DFT results

Zr2Ta2FeCo (space group P4212) by PBEsol → density of electronic states g(E) within roughly 0.4 eV on either side of the Fermi level 1.175 states/eV per atom
Sc6Ru3Pd2 (space group Immm) by r2SCAN+SOC → density of electronic states g(E) within roughly 0.4 eV on either side of the Fermi level 0.486 states/eV per atom
Cr5B3 (space group I4/mcm), applied [001]–[100] shear of +3.38% by PBEsol → density of electronic states g(E) within roughly 0.4 eV on either side of the Fermi level 0.796 states/eV per atom, E(ε) − E(0) 7.190 meV per atom, shearing stress 7.574 GPa
CaY3Al8 (space group R3m), -1% biaxial strain in the (0001) plane by PBEsol → density of electronic states g(E) within roughly 0.4 eV on either side of the Fermi level 0.542 states/eV per atom, E(ε) − E(0) 2.180 meV per atom, ⟨σ_∥⟩ (tension positive) -1.725 GPa